First-principles data

rVV10 run on Sn2ZrTiS4Se4 (space group C2/m, #12) finished: V/N = 24 Å³ per atom
hybrid DFT (HSE06) run on WAl3 (space group Pm-3m), on the lattice of TiAl3 finished: lowest zone-center optical phonon frequency (negative if imaginary) = 171.8 cm⁻¹
DFT (LDA) run on Cu2MnSiSe4 (space group I-42m, #121), under biaxial strain of +1.6% in the (001) plane, other dimensions fixed finished: total magnetic moment per atom = 0.6 μ_B/atom
DFT-PBEsol run on CaYCuS3 (space group C2/m, #12) finished: direction-averaged hole mass m_h (harmonic mean) = 0.476 mₑ, Voigt–Reuss–Hill shear modulus = 36.28 GPa, E_Hill = 91.52 GPa, isotropic Poisson ratio (VRH) = 0.261, speed of sound (longitudinal, polycrystalline) = 5.324 km/s
PBEsol+DMFT run on TiVZn4 (space group F-43m, #216) (remark: not the ground state) finished: long-time d-shell moment in the paramagnet (maximum over sites) = 2.285 μ_B, instantaneous d-shell moment (maximum over sites) = 2.880 μ_B
SevenNet-0 (machine-learned potential) run on Ge2Sn5Si (space group Cmm2), -1.5% biaxial strain in the (001) plane (remark: without LO-TO splitting) finished: ω_max(Γ) = 338 cm⁻¹
hybrid DFT (HSE06) run on Li4CuSi (space group P4/mmm, #123) finished: V/N = 19 Å³ per atom
DFT (r2SCAN) run on Zn2Cd3Te5 (space group I-4m2, #119) finished: conduction-band effective mass = 0.10 mₑ
DFT (r2SCAN) run on Ga4B2PSb5 (space group P3m1, #156) finished: V/N = 24 Å³ per atom
hybrid DFT (HSE06) run on Hg3SnSeTe3 (space group P4/mmm, #123) finished: lowest zone-center optical phonon frequency (negative if imaginary) = -38.04 cm⁻¹
DFT (LDA) run on Co3PtN (space group Pm-3m), -2% biaxial strain in the (001) plane finished: total magnetic moment per atom = 1.0 μ_B/atom
OFR2 run on Y4Al2O (space group I4/mmm, #139) (remark: doubtful: the average over energy may be far from the value at the Fermi level itself, and can even change the other way) finished: density of states N(E) averaged over approximately E_F ± 0.2 eV = 0.532 states/eV per atom
hybrid DFT (HSE06) run on ScAlN2 (space group R3m, #160), under biaxial strain of +3% in the (0001) plane, other dimensions fixed finished: calculated lowest direct band-gap energy E_dir = 4.255 eV
HISS run on Ga4NP2Sb (space group P3m1, #156), +2% uniaxial strain parallel to [1-100] finished: calculated energy gap = 0.0 eV
PBEsol+U+SOC run on Co2GaBiO6 (space group R3, #146) (remark: not the ground state) finished: total magnetic moment per atom = 0.5 μ_B/atom
PET-OMat-S (machine-learned potential) run on SrLiBi (space group I41md, #109) finished: lowest zone-center optical phonon frequency (negative if imaginary) = 44.38 cm⁻¹
PET-OMAD-S (machine-learned potential) run on CaCdCu4O6 (space group Pmm2) finished: V/N = 12 Å³ per atom
DFT-PBEsol run on HfSi6C2Ge5 (space group R3m, #160) finished: bulk modulus B_0 = 96 GPa
r2SCAN+SOC run on Ti3MoSi2 (space group Fmm2, #42), +2% uniaxial strain parallel to [010] finished: density of states N(E) averaged over approximately E_F ± 0.2 eV = 0.750 states/eV per atom, E(ε) − E(0) = 5.393 meV/atom, uniaxial stress (tension positive) = 5.613 GPa
hybrid DFT (HSE06) run on half-Heusler TiPtGe (space group F-43m) (remark: without LO-TO splitting) finished: ω_max(Γ) = 252 cm⁻¹
DFT-PBEsol run on CdP2 (space group I4122) finished: formation energy from the elements = -0.1 eV atom⁻¹
DFT (r2SCAN) run on Ca2LaNbO6 (space group R3, #146), -1% equibiaxial strain in (0001) (remark: without LO-TO splitting) finished: ω_max(Γ) = 730 cm⁻¹
HSE12s run on VHf2NbC4 (space group Cmmm, #65), lattice fixed to that of VTa2NbC4 finished: density of states N(E) averaged over approximately E_F ± 0.2 eV = 0.289 states/eV per atom
DFT-PBEsol run on PbSnZn2Te4 (space group I-4, #82) (remark: doubtful) finished: average high-frequency dielectric constant = 12.25, isotropically averaged refractive index n(λ → ∞) = 3.500